We ran r²SCAN + T-matrix and Boltzmann transport on Fe on Hf's site in monoclinic HfO2 (space group P21/c) (charge -1, 5 unpaired electrons, no free-carrier scattering, averaged over directions) (remark: this method missed its lab check on dopants that give free carriers; the defect's scattering is probably a little low; leaves out scattering by the defect's spin or reorientation; the host's anharmonic force constants fit less well than usual) and found that its threshold defect concentration (lowering the lattice thermal conductivity at 300 K by 10%) is 8.6e+19 cm⁻³.
When a two-atom system of uncharged S and K in free space (state: lowest found, energy reference: free atoms) is calculated with scalar-relativistic ωB97M-V (remark: not checked against measurements), the interaction energy (1.6 Å apart) is 7.239 eV, the interaction energy (1.8 Å apart) is 2.408 eV, the interaction energy (2 Å apart) is -0.287 eV and the interaction energy (2.2 Å apart) is -1.702 eV.
We ran r²SCAN with semicore states on an O atom (bonded to 1 In, 1 Ga and 1 Zn at 1.89 to 2.05 Å) in a-In–Ga–Zn–O with cation ratio In:Ga:Zn = 2:2:1 (sample 8, generated by quenching, no defect introduced) (remark: such values missed their lab check; a learned potential made the glass) and found that its quadrupole coupling C_Q of ¹⁷O is 4.23 MHz.
When an O atom (bonded to 2 In and 2 Ga at 1.86 to 2.26 Å) in amorphous InGaZnO$_4$ quenched at 270 K/ps (sample 1, generated by quenching, no defect introduced) is calculated with LAK on r²SCAN geometries (remark: such values missed their lab check; a learned potential made the glass; the sign means little, as η is near 1), the quadrupole coupling C_Q of ¹⁷O is -2.29 MHz.
When fluorine incorporated on the oxygen sublattice next to fluorine incorporated on the oxygen sublattice (FO–FO) in α-quartz silica (charge -1, spin 1/2, about C1 symmetry, nucleus: Si with 4 O at 1.58 to 1.63 Å, 3.14 Å from the atom with the most spin) is calculated with PBEsol on HSE06 geometries (remark: this charge is never the stable one; the isotropic part lacks core polarization), the isotropic ²⁹Si hyperfine coupling a is -34.1 MHz and the axial ²⁹Si hyperfine coupling b (A∥ = a + 2b) is -1.78 MHz.
We ran transition-state theory on RPBE with PBEsol's prefactor on a Rh self-adatom on Rh(111) with 25 at.% Sn in the outermost layer (remark: not checked against measurements; the added element's arrangement is assumed) and found that its rate per path of hopping in the easiest direction (25 °C) is 4.9e+07 s⁻¹, its rate per path of hopping in the easiest direction (100 °C) is 3.9e+08 s⁻¹, its rate per path of hopping in the easiest direction (250 °C) is 4.2e+09 s⁻¹ and its rate per path of hopping in the easiest direction (400 °C) is 1.5e+10 s⁻¹.
We ran LAK on r²SCAN geometries on an O atom (bonded to 4 In at 2.12 to 2.27 Å) in a-InZnO (In:Zn = 2:1) (sample 1, generated by quenching, no defect introduced) (remark: such values missed their lab check; a learned potential made the glass) and found that its quadrupole coupling C_Q of ¹⁷O is 1.75 MHz.
When Zr(HPO$_4$)(OH)$_2$(H$_2$O)$_3$ + H$_3$PO$_4$ = Zr(HPO$_4$)(H$_2$PO$_4$)(OH)(H$_2$O)$_4$ (aqueous) (ligand, in any protonation state: phosphate) is calculated with PBE0-D3(BJ)/SMD//B3LYP-D4 with no outer waters (remark: not checked against measurements, and ωB97M-V/SMD's mean absolute error on binding constants is 8.1 log units), the log10 of the equilibrium constant at 25 °C is 8.1.